First-principles data

Task: estimate the PBEsol result for willemite-II Si3N4 (I-43d).
Answer: energy relative to the Fd-3m structure 6.44 meV/atom

Task: estimate the MACE-MPA-0 (machine-learned potential) result for copper thiochromite (No. 10).
Answer: energy relative to the Fd-3m structure 106.4 meV/atom

Q: What does SevenNet-0 (machine-learned potential) give for fluorite-type germanium dioxide?
A: The energy relative to the Fd-3m structure is 471.0 meV/atom.

Task: estimate the WC result for SnO2 (P6222) (remark: doubtful: it includes the strain energy of another functional's geometry).
Answer: energy relative to the Fd-3m structure -44.81 meV/atom

Task: estimate the PBE result for titanium disulfide (No. 164) (remark: doubtful: it includes the strain energy of another functional's geometry).
Answer: energy relative to the Fd-3m structure -7.25 meV/atom

Q: What does PBE+D3(BJ) give for LiIn (R-3m) (remark: doubtful: it includes the strain energy of another functional's geometry)?
A: The energy relative to the Fd-3m structure is 112.6 meV/atom.

Task: estimate the WC result for AuO2 (Fm-3m) (remark: doubtful: it includes the strain energy of another functional's geometry).
Answer: energy relative to the Fd-3m structure 91.13 meV/atom

Task: estimate the LDA result for tin disulfide (No. 205) (remark: doubtful: it includes the strain energy of another functional's geometry).
Answer: energy relative to the Fd-3m structure 193.3 meV/atom